Crystal  Space group  System  measured  Method  Remark  Result
GaAl₃P₂Sb₂  No. 160  -  -  PBEsol  -  lowest optical phonon at the zone centre (negative if imaginary) 40.75 cm⁻¹
AgNCO  No. 11  -4.5% uniaxial strain along [100], other dimensions held  -  PET-MAD-S 1.6+D3(BJ) (machine-learned potential)  -  lowest optical phonon at the zone centre (negative if imaginary) 36.68 cm⁻¹
ordered Cs₀.₄Rb₀.₆H  No. 12  -  -  optB88-vdW  doubtful  electron effective mass 0.53 electron masses
zinc-blende beryllium telluride  -  -  smallest direct gap 4.1 eV (298 K)  SCAN  -  calculated smallest direct gap 3.988 eV
In₂GaAs₂Sb  No. 156  +1.6% uniaxial strain along [0001], other dimensions held  -  r2SCAN+SOC  -  energy relative to the unstrained cell 2.491 meV/atom; uniaxial stress, positive in tension 1.713 GPa
Ga3AlAs2Sb2  Cmm2  -  -  TASK  -  electron effective mass 0.15 electron masses
Ti₂WCu  No. 123  -  -  r2SCAN+rVV10  -  volume 15.0 Å³ per atom
YLu₅WO₁₂  No. 1  -  -  PBEsol  doubtful  hole mass (harmonic mean over directions) 2.056 m_e
LaZnSi  P63/mmc  -  -  r²SCAN  -  density 5.708 g/cm³; mean distance to the nearest neighbour 2.711 Å; lattice constant a 4.200 Å; lattice constant c 8.850 Å; mean distance from the La site to its 12 nearest neighbours 3.283 Å
BaGaAlSe₄  No. 125  -  -  r2SCAN+rVV10  -  electron effective mass 0.33 electron masses
TaWMo2N4  Amm2  -  -  PBEsol  -  volume 10.1 Å³ per atom
TaRu  No. 62  -  -  PBEsol  -  density of states within about 0.2 eV of the Fermi level 0.793 states/eV per atom